First-principles data

At the RPBE//r2SCAN+rVV10 level, the ligand transfer F* + SiBr4 → Br* + SiFBr3, which hands Br to a top Al atom (originally bonded to 3 O and 3 F) on fluorinated α-phase Al₂O₃(0001) with 15.3 F per square nanometre (surface area of 1.37 nm² per cell) (remark: not checked against measurements; a surface atom is also pulled from its site; the product has a lower form) shows a ΔE_r from isolated reactants to desorbed products of 1.52 eV and a product desorption energy of -0.38 eV.
At the r2SCAN+rVV10 level, the reaction O-H* + O-WF5* → (O)2WF4* + HF (later ligand exchange; following O-H* + WF6 → O-WF5* + HF; the grafted W is bonded to one O of the surface) on OH-terminated α-cristobalite SiO₂(101), 4.9 single SiOH/nm² (A = 1.63 nm² per surface cell) (remark: not checked against measurements) shows a reaction energy ΔE_r to the isolated products of 0.78 eV, a reaction energy to the separated products at the best site found of 0.58 eV, an energy change of reaction up to the adsorbed products of 0.82 eV and a desorption energy of the gaseous product of -0.05 eV.
At the optB88-vdW//rev-vdW-DF2 level, cyclo[CH(SiCl₃)CHCHCHCH]* ⟶ (Cp)* + SiCl₃* on Mo₅Si₃(110) with Si termination (remark: not checked against measurements) shows a surface reaction energy ΔE, each adsorbate in its own cell of -0.10 eV.
At the rev-vdW-DF2 level, the reaction Ir(CH2CHCH2)3* + O* → Ir(CH2CHCH2)2(CH2CHCH)* + OH* on Ir(100) (remark: this method puts whole depositions too far uphill) shows a surface reaction energy ΔE, each adsorbate in its own cell of -3.85 eV.